{"compound": "V3Co2NiSi3", "space_group": "No. 156", "system": "neutral silicon vacancy (next to 1 Co and 3 Ni), supercell of 36 atoms", "method": "DFT-PBE", "mean outward relaxation of the nearest neighbours around the defect [Å]": 0.045, "displacement d_max of the most displaced host atom [Å]": 0.083}
{"compound": "GePb2", "space_group": "No. 119", "system": "neutral germanium vacancy, supercell of 30 atoms", "method": "DFT-PBE", "mean outward relaxation of the nearest neighbours around the defect [Å]": -0.542, "displacement d_max of the most displaced host atom [Å]": 0.824}
{"compound": "PtPdNi2Si4", "space_group": "No. 6", "system": "neutral antisite silicon on the platinum sublattice, supercell of 32 atoms", "method": "DFT-PBE", "mean outward relaxation of the nearest neighbours around the defect [Å]": 0.000, "displacement d_max of the most displaced host atom [Å]": 0.205}
{"compound": "Al2PAs", "space_group": "No. 156", "system": "neutral aluminum vacancy (site 5 of 6), supercell of 48 atoms", "method": "DFT-r2SCAN", "mean outward relaxation of the nearest neighbours around the defect [Å]": 0.087, "displacement d_max of the most displaced host atom [Å]": 0.282}